First-principles data

Q: What does DFT-r2SCAN give for Zn-doped GaAs (F-43m, 3.4×10²⁰ cm⁻³, 1.56% of Ga sites substituted) (neutral dopants arranged periodically, fixed undoped r2SCAN cell, without spin-orbit interaction) (remark: the same calculation in HSE06 missed its lab check)?
A: The BM shift (undoped host, RBA, same hole density p) is 0.284 eV, the m_opt (pristine host, rigid-band model, equal hole density) is 0.396 mₑ and the rigid-band unscreened plasma energy of the pristine host at equal hole density is 1.09 eV.

Q: What does HSE06 on r2SCAN geometries give for Cd-doped InAs (F-43m, 5.6×10²⁰ cm⁻³, 3.12% of In sites substituted) (neutral dopants in a periodic supercell, lattice constants fixed at the undoped r2SCAN+rVV10 values, without SOC) (remark: this method missed its lab check)?
A: The BM shift (undoped host, RBA, same hole density p) is 0.387 eV, the m_opt (pristine host, rigid-band model, equal hole density) is 0.450 mₑ and the rigid-band unscreened plasma energy of the pristine host at equal hole density is 1.30 eV.